Relaxed structures from a DFT study of Ru on Si's site at the 90° Shockley partial in Si (Fd-3m)

They can include metastable forms and reference structures, such as a clean host or a free molecule. Learned potentials proposed many of the starting structures, and made any amorphous part.

The defect in the dipole's cell (RuSi575, charge +2), relaxed in r2SCAN:
576
Lattice="18.8433 -18.9121 -0.0004 21.0148 18.9121 -0.0003 0 0 15.3992" pbc="T T T"
Si 16.434 -13.002 0.035
Si 23.077 -12.993 0.044
Si 18.654 -12.213 0.033
Si 25.253 -12.159 0.038
Si 11.928 -9.857 0.024
Si 7.479 -6.657 0.048
Si 9.709 -5.789 0.044
Si 31.763 -2.783 0.037
Si 30.721 3.338 0.03
Si 30.718 5.773 0.031
Si 32.939 6.653 0.034
Si 26.26 9.057 0.002
Si 28.499 9.855 0.03
Si 15.162 12.177 0.022
Si 21.756 12.211 0.03
Si 17.336 13.011 0.021
Si 23.972 12.996 0.042
Si 20.998 -16.154 0.092
Si 16.52 -15.366 0.067
Si 9.699 -3.374 0.065
Si 5.068 -2.751 0.102
Si 37.844 -0.4 0.111
Si 35.525 0.383 0.103
Si 35.308 2.75 0.051
Si 8.647 2.893 0.129
Si 4.337 3.564 0.098
Si 17.224 15.369 0.053
Si 23.868 15.357 0.08
Si 19.406 16.166 0.068
Si 2.47 0.399 0.176
Si 4.73 -0.397 0.253
Si 9.091 0.616 0.531
Si 30.962 -0.585 0.642
Si 11.363 0.624 1.425
Si 28.836 -0.678 1.627
Si 15.751 -0.398 1.695
Si 26.379 -3.635 1.839
Si 13.153 -3.477 1.824
Si 19.905 -3.541 1.837
Si 28.58 -2.975 1.826
Si 15.453 -2.744 1.823
Si 22.14 -2.737 1.834
Si 22.4 -0.383 1.79
Si 18.015 0.39 1.762
Si 24.647 0.416 1.761
Si 18.292 2.741 1.82
Si 11.776 2.907 1.783
Si 20.527 3.546 1.836
Si 13.992 3.594 1.803
Si 14.053 5.933 1.844
Si 21.933 -9.856 1.92
Si 15.29 -9.839 1.924
Si 28.52 -9.796 1.87
Si 17.522 -9.057 1.916
Si 24.129 -9.056 1.913
Si 30.739 -6.787 1.87
Si 17.559 -6.692 1.877
Si 24.143 -6.716 1.879
Si 26.344 -5.96 1.86
Si 13.087 -5.858 1.877
Si 19.792 -5.903 1.873
Si 32.899 -5.932 1.93
Si 24.964 2.76 1.851
Si 27.256 3.504 1.867
Si 20.638 5.907 1.871
Si 27.336 5.877 1.9
Si 16.26 6.701 1.864
Si 22.87 6.697 1.882
Si 9.685 6.8 1.862
Si 16.281 9.049 1.898
Si 22.904 9.063 1.916
Si 11.906 9.809 1.869
Si 25.135 9.846 1.93
Si 18.478 9.854 1.908
Si 18.437 12.213 1.941
Si 17.666 -16.148 1.996
Si 19.873 -15.361 2.004
Si 13.082 -13.013 1.966
Si 19.768 -13.002 1.964
Si 15.309 -12.211 1.956
Si 21.97 -12.211 1.961
Si 10.815 -9.03 1.951
Si 10.829 -6.624 1.956
Si 6.323 -5.889 1.977
Si 32.836 -3.58 1.971
Si 6.248 -3.517 2.013
Si 8.47 -2.651 2.026
Si 34.982 -2.744 1.995
Si 38.946 0.399 2.041
Si 31.933 2.702 2.014
Si 5.435 2.765 2.032
Si 34.168 3.528 1.988
Si 7.567 3.658 2.04
Si 7.505 5.99 1.97
Si 29.6 6.62 1.95
Si 29.613 9.028 1.954
Si 25.111 12.218 1.961
Si 20.638 13.004 1.955
Si 20.522 15.365 1.99
Si 22.725 16.151 2.006
Si 1.364 -0.404 2.073
Si 34.559 -0.405 2.11
Si 5.805 0.418 2.197
Si 32.281 0.369 2.322
Si 8.085 -0.316 2.389
Si 12.38 -0.308 3.421
Si 27.966 0.33 3.574
Si 14.677 0.403 3.599
Si 12.03 -2.649 3.741
Si 19.083 -0.4 3.703
Si 25.701 -0.399 3.671
Si 21.333 0.409 3.721
Si 15.001 2.748 3.723
Si 17.225 3.532 3.747
Si 10.772 3.756 3.733
Si 18.632 -9.843 3.847
Si 25.22 -9.831 3.844
Si 20.847 -9.054 3.841
Si 27.419 -9.056 3.799
Si 14.167 -9.049 3.845
Si 14.199 -6.668 3.807
Si 20.879 -6.692 3.805
Si 27.419 -6.738 3.788
Si 29.64 -6.061 3.785
Si 16.453 -5.904 3.798
Si 23.092 -5.893 3.8
Si 29.637 -3.76 3.762
Si 16.556 -3.539 3.756
Si 23.192 -3.534 3.771
Si 18.817 -2.753 3.76
Si 25.409 -2.749 3.757
Si 28.383 2.672 3.778
Si 21.61 2.762 3.766
Si 23.867 3.554 3.778
Si 17.329 5.891 3.784
Si 23.974 5.917 3.81
Si 10.777 6.061 3.776
Si 12.998 6.738 3.773
Si 19.544 6.693 3.798
Si 26.226 6.687 3.826
Si 13.001 9.058 3.795
Si 19.576 9.056 3.829
Si 15.193 9.85 3.817
Si 21.791 9.847 3.843
Si 15.158 12.193 3.848
Si 20.994 -16.155 3.936
Si 16.545 -15.349 3.92
Si 16.445 -12.988 3.886
Si 23.074 -12.997 3.893
Si 18.663 -12.206 3.884
Si 25.25 -12.165 3.888
Si 11.928 -9.848 3.877
Si 7.479 -6.656 3.896
Si 9.71 -5.789 3.893
Si 9.699 -3.374 3.915
Si 31.76 -2.867 3.931
Si 5.069 -2.751 3.946
Si 35.342 2.767 3.924
Si 30.719 3.393 3.922
Si 4.334 3.561 3.945
Si 30.712 5.805 3.897
Si 32.945 6.666 3.89
Si 26.258 9.065 3.855
Si 28.499 9.857 3.878
Si 21.757 12.211 3.874
Si 17.34 13.006 3.869
Si 23.973 12.996 3.889
Si 17.235 15.36 3.912
Si 23.869 15.358 3.924
Si 19.415 16.164 3.923
Si 37.912 -0.393 3.992
Si 2.462 0.397 4.003
Si 35.644 0.407 4.022
Si 8.645 2.893 3.978
Si 4.725 -0.397 4.088
Si 31.301 -0.596 4.341
Si 9.088 0.616 4.38
Si 11.36 0.625 5.274
Si 29.071 -0.615 5.364
Si 15.755 -0.397 5.553
Si 22.412 -0.384 5.646
Si 18.02 0.391 5.628
Si 24.665 0.41 5.618
Si 11.775 2.908 5.633
Si 28.518 -9.802 5.721
Si 30.737 -6.792 5.717
Si 17.559 -6.69 5.73
Si 24.164 -6.695 5.729
Si 13.088 -5.854 5.728
Si 19.791 -5.902 5.727
Si 26.37 -5.927 5.709
Si 26.433 -3.588 5.683
Si 13.154 -3.474 5.675
Si 19.902 -3.54 5.693
Si 28.648 -2.902 5.666
Si 15.456 -2.743 5.676
Si 22.135 -2.736 5.693
Si 18.292 2.743 5.675
Si 24.975 2.757 5.698
Si 20.527 3.546 5.694
Si 27.273 3.497 5.709
Si 13.99 3.595 5.654
Si 14.052 5.935 5.696
Si 20.637 5.908 5.724
Si 27.339 5.875 5.747
Si 16.259 6.702 5.706
Si 22.869 6.698 5.739
Si 9.683 6.795 5.713
Si 16.282 9.048 5.735
Si 11.903 9.805 5.719
Si 13.088 -13.008 5.82
Si 19.78 -12.993 5.815
Si 15.316 -12.207 5.808
Si 21.98 -12.202 5.812
Si 15.292 -9.835 5.775
Si 21.943 -9.845 5.771
Si 17.524 -9.055 5.767
Si 10.817 -9.022 5.804
Si 24.141 -9.04 5.764
Si 10.83 -6.619 5.808
Si 32.917 -5.98 5.788
Si 6.322 -5.888 5.827
Si 32.857 -3.646 5.833
Si 34.988 -2.757 5.847
Si 34.179 3.533 5.846
Si 7.502 5.987 5.821
Si 29.596 6.642 5.81
Si 29.611 9.042 5.808
Si 22.903 9.064 5.769
Si 18.481 9.849 5.755
Si 25.134 9.848 5.784
Si 18.446 12.206 5.786
Si 25.109 12.22 5.813
Si 20.645 12.999 5.802
Si 20.538 15.358 5.837
Si 17.688 -16.138 5.85
Si 19.89 -15.351 5.856
Si 6.245 -3.515 5.862
Si 8.467 -2.651 5.875
Si 1.41 -0.401 5.927
Si 39.022 0.414 5.897
Si 31.957 2.671 5.872
Si 5.43 2.764 5.882
Si 7.563 3.655 5.89
Si 22.737 16.15 5.855
Si 34.615 -0.409 5.99
Si 5.792 0.416 6.043
Si 8.077 -0.315 6.236
Si 32.338 0.33 6.19
Si 12.374 -0.308 7.269
Si 28.086 0.328 7.371
Si 14.669 0.404 7.448
Si 25.79 -0.39 7.5
Si 27.422 -9.049 7.648
Si 27.427 -6.729 7.637
Si 29.647 -6.051 7.632
Si 23.105 -5.883 7.65
Si 29.656 -3.747 7.608
Si 16.561 -3.536 7.61
Si 23.216 -3.523 7.618
Si 18.824 -2.75 7.617
Si 25.438 -2.732 7.602
Si 12.027 -2.649 7.59
Si 19.109 -0.399 7.565
Si 21.375 0.404 7.591
Si 14.998 2.748 7.572
Si 28.409 2.674 7.621
Si 21.622 2.76 7.619
Si 17.22 3.539 7.598
Si 23.882 3.544 7.632
Si 10.77 3.756 7.583
Si 17.325 5.899 7.634
Si 10.776 6.061 7.628
Si 12.995 6.742 7.626
Si 19.541 6.696 7.648
Si 12.998 9.064 7.649
Si 16.455 -12.98 7.738
Si 23.076 -12.993 7.745
Si 18.672 -12.199 7.735
Si 25.253 -12.161 7.739
Si 11.932 -9.842 7.728
Si 18.639 -9.836 7.697
Si 25.224 -9.825 7.694
Si 14.171 -9.044 7.697
Si 20.854 -9.046 7.691
Si 7.477 -6.654 7.749
Si 14.202 -6.664 7.659
Si 20.89 -6.685 7.656
Si 16.456 -5.901 7.651
Si 9.708 -5.788 7.744
Si 30.722 5.814 7.743
Si 23.98 5.909 7.663
Si 26.232 6.676 7.679
Si 32.954 6.674 7.743
Si 19.575 9.057 7.68
Si 26.26 9.058 7.707
Si 15.204 9.821 7.667
Si 21.79 9.849 7.695
Si 28.498 9.86 7.734
Si 15.182 12.15 7.695
Si 21.757 12.212 7.727
Si 17.354 12.992 7.716
Si 23.973 12.997 7.742
Si 20.998 -16.153 7.792
Si 16.562 -15.341 7.773
Si 9.697 -3.373 7.765
Si 31.794 -2.903 7.778
Si 5.069 -2.751 7.8
Si 37.981 -0.392 7.832
Si 35.748 0.421 7.848
Si 35.364 2.772 7.776
Si 8.643 2.894 7.829
Si 30.736 3.404 7.763
Si 4.337 3.564 7.798
Si 17.259 15.345 7.75
Si 23.87 15.359 7.779
Si 19.435 16.158 7.767
Si 4.73 -0.396 7.949
Si 2.471 0.4 7.87
Si 31.359 -0.632 8.182
Si 9.083 0.615 8.229
Si 11.356 0.623 9.123
Si 29.149 -0.592 9.223
Si 15.747 -0.397 9.397
Si 26.455 -3.572 9.531
Si 13.151 -3.475 9.525
Si 19.923 -3.533 9.545
Si 28.669 -2.87 9.507
Si 15.451 -2.743 9.524
Si 22.166 -2.73 9.546
Si 22.496 -0.384 9.51
Si 18.01 0.395 9.467
Si 24.799 0.394 9.496
Si 18.29 2.746 9.522
Si 11.773 2.905 9.483
Si 20.527 3.548 9.54
Si 13.988 3.593 9.503
Si 14.052 5.933 9.545
Si 15.299 -9.829 9.626
Si 21.948 -9.84 9.622
Si 28.52 -9.793 9.573
Si 17.53 -9.05 9.618
Si 24.146 -9.033 9.614
Si 30.737 -6.767 9.575
Si 17.568 -6.685 9.58
Si 24.175 -6.686 9.58
Si 32.94 -6.022 9.627
Si 13.086 -5.855 9.579
Si 19.803 -5.895 9.577
Si 26.382 -5.912 9.558
Si 32.911 -3.704 9.645
Si 25.002 2.749 9.552
Si 27.296 3.477 9.565
Si 20.636 5.91 9.573
Si 27.351 5.86 9.6
Si 16.259 6.701 9.563
Si 22.869 6.699 9.586
Si 9.684 6.801 9.564
Si 16.283 9.047 9.598
Si 22.903 9.064 9.618
Si 11.901 9.823 9.574
Si 18.481 9.848 9.608
Si 25.134 9.847 9.633
Si 18.446 12.203 9.642
Si 17.684 -16.142 9.71
Si 19.888 -15.352 9.711
Si 13.101 -13 9.671
Si 19.779 -12.992 9.668
Si 15.325 -12.199 9.659
Si 21.981 -12.199 9.664
Si 10.816 -9.023 9.656
Si 10.829 -6.62 9.658
Si 6.321 -5.887 9.678
Si 6.245 -3.515 9.714
Si 35.023 -2.771 9.681
Si 8.467 -2.651 9.726
Si 31.98 2.709 9.714
Si 5.433 2.766 9.734
Si 34.203 3.544 9.699
Si 7.565 3.659 9.741
Si 7.504 5.992 9.672
Si 29.605 6.629 9.665
Si 29.614 9.034 9.659
Si 25.11 12.219 9.663
Si 20.644 13 9.657
Si 20.535 15.359 9.695
Si 22.735 16.151 9.711
Si 1.404 -0.401 9.793
Si 34.747 -0.411 9.795
Si 39.01 0.408 9.777
Si 5.798 0.418 9.9
Si 32.52 0.395 9.881
Si 8.08 -0.315 10.09
Si 12.374 -0.308 11.119
Si 14.669 0.404 11.296
Si 12.026 -2.649 11.441
Si 19.097 -0.398 11.394
Si 25.947 -0.406 11.405
Si 28.352 0.293 11.369
Si 21.358 0.407 11.405
Si 14.998 2.748 11.421
Si 17.221 3.537 11.447
Si 10.771 3.755 11.433
Si 18.638 -9.84 11.548
Si 25.234 -9.811 11.544
Si 14.169 -9.048 11.547
Si 20.855 -9.046 11.542
Si 27.433 -9.026 11.499
Si 14.2 -6.667 11.508
Si 20.898 -6.683 11.506
Si 27.447 -6.698 11.489
Si 29.661 -5.984 11.491
Si 16.454 -5.902 11.498
Si 23.117 -5.877 11.502
Si 29.664 -3.655 11.48
Si 16.558 -3.538 11.454
Si 23.243 -3.518 11.474
Si 18.819 -2.75 11.457
Si 25.479 -2.728 11.466
Si 28.452 2.666 11.479
Si 21.622 2.76 11.461
Si 23.884 3.545 11.472
Si 17.326 5.896 11.487
Si 23.98 5.91 11.507
Si 10.777 6.06 11.476
Si 12.996 6.739 11.473
Si 19.541 6.696 11.499
Si 26.234 6.673 11.524
Si 13 9.06 11.495
Si 19.574 9.058 11.533
Si 15.2 9.831 11.529
Si 21.79 9.848 11.545
Si 21.001 -16.151 11.644
Si 16.543 -15.355 11.627
Si 16.446 -12.992 11.591
Si 23.081 -12.987 11.595
Si 18.664 -12.204 11.587
Si 25.258 -12.15 11.59
Si 11.932 -9.846 11.578
Si 7.478 -6.655 11.598
Si 9.708 -5.788 11.594
Si 9.697 -3.373 11.616
Si 31.857 -2.928 11.563
Si 35.343 2.746 11.643
Si 30.759 3.378 11.649
Si 4.34 3.568 11.649
Si 30.735 5.794 11.596
Si 32.953 6.67 11.592
Si 26.261 9.056 11.554
Si 28.498 9.858 11.582
Si 15.172 12.165 11.571
Si 21.756 12.211 11.58
Si 17.348 12.992 11.571
Si 23.973 12.996 11.592
Si 17.245 15.343 11.616
Si 23.869 15.358 11.631
Si 19.422 16.157 11.626
Si 5.069 -2.751 11.652
Si 37.936 -0.398 11.71
Si 2.472 0.401 11.729
Si 8.644 2.893 11.679
Si 4.731 -0.396 11.802
Si 35.68 0.386 11.773
Si 31.937 -0.622 11.894
Si 9.086 0.615 12.081
Si 11.358 0.624 12.974
Si 15.75 -0.397 13.244
Si 22.442 -0.385 13.319
Si 18.014 0.393 13.31
Si 24.715 0.397 13.275
Si 11.775 2.907 13.333
Si 28.518 -9.799 13.419
Si 30.73 -6.783 13.414
Si 17.556 -6.698 13.427
Si 24.197 -6.664 13.431
Si 13.086 -5.856 13.427
Si 19.79 -5.905 13.422
Si 26.411 -5.872 13.414
Si 13.152 -3.475 13.373
Si 19.907 -3.541 13.385
Si 26.526 -3.516 13.398
Si 28.755 -2.751 13.42
Si 15.453 -2.743 13.372
Si 22.145 -2.736 13.38
Si 29.444 -0.439 13.415
Si 18.292 2.744 13.37
Si 24.993 2.747 13.39
Si 20.528 3.547 13.385
Si 27.295 3.474 13.406
Si 13.99 3.594 13.353
Si 14.052 5.933 13.394
Si 20.637 5.909 13.421
Si 27.349 5.857 13.444
Si 16.259 6.702 13.415
Si 22.87 6.698 13.433
Si 9.683 6.797 13.411
Si 11.9 9.812 13.414
Si 13.054 -13.07 13.514
Si 19.781 -12.991 13.517
Si 15.286 -12.24 13.507
Si 21.984 -12.193 13.513
Si 15.279 -9.859 13.474
Si 21.955 -9.832 13.471
Si 17.513 -9.068 13.466
Si 10.816 -9.025 13.503
Si 24.156 -9.018 13.464
Si 10.829 -6.621 13.507
Si 32.909 -5.985 13.5
Si 6.322 -5.888 13.528
Si 32.863 -3.653 13.537
Si 34.982 -2.738 13.525
Si 34.08 3.445 13.532
Si 7.504 5.989 13.52
Si 29.605 6.628 13.506
Si 16.281 9.049 13.453
Si 29.613 9.032 13.505
Si 22.903 9.064 13.467
Si 25.135 9.846 13.48
Si 18.479 9.852 13.461
Si 18.441 12.209 13.498
Si 25.11 12.218 13.513
Si 20.641 13 13.508
Si 20.529 15.358 13.546
Si 17.682 -16.143 13.557
Si 19.886 -15.351 13.56
Si 6.245 -3.516 13.565
Si 8.468 -2.651 13.577
Si 1.396 -0.403 13.646
Si 34.348 -0.431 13.57
Si 38.999 0.406 13.629
Si 31.885 2.383 13.56
Si 5.434 2.765 13.584
Si 7.566 3.657 13.591
Si 22.73 16.149 13.562
Si 5.799 0.417 13.752
Si 8.082 -0.315 13.941
Ru 31.916 0.047 14.016
Si 12.377 -0.308 14.968
Si 27.96 0.334 15.127
Si 14.672 0.403 15.144
Si 19.095 -0.4 15.241
Si 25.701 -0.397 15.223
Si 21.353 0.406 15.249
Si 27.424 -9.045 15.346
Si 27.43 -6.724 15.338
Si 29.652 -6.049 15.338
Si 16.452 -5.905 15.346
Si 23.097 -5.891 15.345
Si 29.663 -3.744 15.323
Si 16.557 -3.54 15.303
Si 23.204 -3.534 15.31
Si 18.819 -2.753 15.305
Si 25.423 -2.744 15.3
Si 12.028 -2.649 15.29
Si 15 2.747 15.27
Si 21.618 2.759 15.308
Si 17.222 3.535 15.296
Si 23.879 3.545 15.315
Si 10.773 3.757 15.282
Si 17.327 5.894 15.336
Si 10.777 6.061 15.325
Si 12.997 6.741 15.321
Si 19.542 6.695 15.348
Si 12.999 9.063 15.342
Si 18.629 -9.848 15.395
Si 25.226 -9.823 15.393
Si 14.164 -9.054 15.393
Si 20.846 -9.055 15.388
Si 14.198 -6.671 15.356
Si 20.882 -6.693 15.351
Si 28.379 2.666 15.359
Si 23.979 5.91 15.354
Si 26.232 6.676 15.368
Si 19.574 9.057 15.383
Si 15.196 9.839 15.38
Si 21.79 9.848 15.395
